First-principles data

Within r2SCAN+rVV10, the etch step (*Ge)2GeCl2 → the surface without it + GeCl2(g) (GeCl2 leaving; once the site has reacted with 1 Cl2) on mono-Cl-terminated Ge(100)-(2×1) (one Cl bonded to each dimer atom) (cell area 1.28 nm²) (remark: this method missed its lab check on barriers; a lower path may exist; includes the strain of a crowded layer) is found to have an activation barrier of 0.80 eV, a reverse barrier (from the adsorbed products) of 0.14 eV and an overall barrier (largest rise from any state to a later one, desorption included) of 0.99 eV.

Within RPBE//r2SCAN+rVV10, the reaction C2H2(g) → C2H2* (addition to dangling bonds; one C atom bonds to each site) at neighbouring atoms of two dimers in one row (bare Si and bare Si) on clean Si(001)-(2×1) (surface supercell of 2.36 nm²) (remark: r2SCAN+rVV10 missed its lab check on barriers; a barrierless path may exist; a higher saddle may lie on the way; a state with two lone dangling bonds may have a lower, spin-polarized form; other bonds change too; the saddle may be that of another motion) is found to have an activation barrier (from the start of the path) of 0.49 eV, a transition-state energy (relative to the separated reactants) of -0.12 eV and a reverse barrier of 1.96 eV.

The reaction O-AlMe2* → O-Al(CH2)* + CH4 (hydrogen transfer between ligands; following O-H* + AlMe3 → O-AlMe2* + CH4; the grafted Al is bonded to one O and one OH of the surface) on α-cristobalite SiO2(101) with 4.9 single silanols per nm² (1.63 nm² cell) was studied in RPBE//r2SCAN+rVV10 (remark: not checked against measurements; a lower path may exist), where its activation barrier equals 3.02 eV.

Within rev-vdW-DF2//r2SCAN+rVV10, the reaction SiHCl* → SiH* + Cl* (decomposition of an adsorbed fragment; the group's Cl moves to a surface Ge atom that is three or more bonds from its site) bridging neighbouring atoms of two dimers in one row (Ge and Ge) on Ge-terminated Si(001)-(2×1), clean apart from the reaction site, with Ge as the top atomic layer (surface supercell of 2.36 nm²) (remark: r2SCAN+rVV10 missed its lab check on barriers; a state with two lone dangling bonds may have a lower, spin-polarized form) is found to have an activation barrier (from the start of the path) of 0.87 eV and a reverse barrier of 0.65 eV.

The ligand transfer F* + Al(CH3)3 → CH3* + AlF(CH3)2, which hands CH3 to a top Si atom (originally bonded to 3 N and 1 F) on β-Si3N4(0001) slab whose surface carries 6.0 F atoms and 6.0 NH species per nm² (cell area 1.50 nm²) was studied in RPBE//r2SCAN+rVV10 (remark: r2SCAN+rVV10 missed its lab check on barriers; a higher saddle may lie on the way), where its activation barrier (from the adsorbed state) equals 1.81 eV, its transition-state energy (relative to the separated reactants) equals 1.99 eV, its reverse barrier (from the adsorbed products) equals 2.03 eV and its overall barrier (largest rise from any state to a later one, desorption included) equals 1.99 eV.

The reaction O-H* + O-AlMe2* → (O)2AlMe* + CH4 (later ligand exchange; following O-H* + AlMe3 → O-AlMe2* + CH4; the grafted Al is bonded to one O and one OH of the surface) on hydroxylated α-Al2O3(0001), with 15.3 bridging OH per nm² (1.37 nm² cell) was studied in r2SCAN+rVV10 (remark: this method missed its lab check on barriers), where its activation barrier equals 0.75 eV and its reverse barrier (from the adsorbed products) equals 1.94 eV.

Within rev-vdW-DF2//r2SCAN+rVV10, the ligand transfer F* + SnCl4 → Cl* + SnFCl3, which hands Cl to a top Hf atom (originally bonded to 5 F and 1 O) on a-HfO2 with an areal fluorine density of 6.7×10¹⁴ cm⁻² (cell area 1.19 nm²) (remark: r2SCAN+rVV10 missed its lab check on barriers; a higher saddle may lie on the way; a lower path may exist; one patch of a glass that a learned potential made; the barrier may be largely the molecule's release from another site; the surface is metastable, as it has a lower form) is found to have an activation barrier (from the adsorbed state) of 0.82 eV, a transition-state energy (relative to the separated reactants) of -0.06 eV, a reverse barrier (from the adsorbed products) of 0.20 eV and an overall barrier (largest rise from any state to a later one, desorption included) of 1.47 eV.